Computed values

When V₄LuSi₂ (P4₂/mnm) is calculated with PBE, the formation energy is -0.39 eV per atom.
When ordered Zr₀.₅Ti₀.₅Mo₂N₃ (P3̄m1) is calculated with PBE, the formation energy is -0.74 eV per atom.
We ran MACE-MPA-0 (machine-learned potential) on B2 GdAg (Pm3̄m) and found that its formation energy is -0.31 eV per atom.
When SnHgAg₂ (F4̄3m) is calculated with PET-MAD-S 1.6 (machine-learned potential), the formation energy is 0.16 eV per atom.
We ran PBEsol on Au₃Be₄In (R3) (remark: doubtful: it includes the strain energy of another functional's geometry) and found that its formation energy is -0.03 eV per atom.
We ran PET-OMat-S (machine-learned potential) on ordered Pt₂Si₀.₅Ge₀.₅ (P6̄m2) and found that its formation energy is -0.35 eV per atom.
We ran PET-OMAD-S (machine-learned potential) on AlB₃N₂P₂ (Cm) (remark: doubtful: it includes the strain energy of another functional's geometry) and found that its formation energy is -0.35 eV per atom.
We ran PBEsol on ZnHgMgTe₃ (C222₁) and found that its formation energy is -0.44 eV per atom.
We ran MACE-MPA-0 (machine-learned potential) on Ca₄AsSbO (I4mm) and found that its formation energy is -1.72 eV per atom.
We ran WC on indium(II) selenide (Pnma) (remark: doubtful: it includes the strain energy of another functional's geometry) and found that its formation energy is -0.37 eV per atom. In experiments on InSe (phase not stated), the formation enthalpy is -118 kJ/mol (298.15 K).
We ran SCAN on Nb₂HfBa₃O₉ (P4/mmm) (remark: doubtful: it includes the strain energy of another functional's geometry) and found that its formation energy is -3.32 eV per atom.
When Ge2Al2Te5 (P-3m1) is calculated with PET-OMAD-S (machine-learned potential) (remark: doubtful: it includes the strain energy of another functional's geometry), the formation energy is -0.21 eV per atom.
When Zr₂Si₄C₅ (R3̄m) is calculated with LDA (remark: doubtful: it includes the strain energy of another functional's geometry), the formation energy is -0.21 eV per atom.
We ran PET-OMat-S+D3(BJ) (machine-learned potential) on ordered Sc₀.₆In₀.₄N (I4/mmm) and found that its formation energy is -1.18 eV per atom.
We ran PBE+U on Ni₃TlF₇ (Imma) and found that its formation energy is -2.21 eV per atom.
We ran PET-MAD-S 1.6 (machine-learned potential) on NbTi₃Hf₂N₆ (C2/m) and found that its formation energy is -1.82 eV per atom.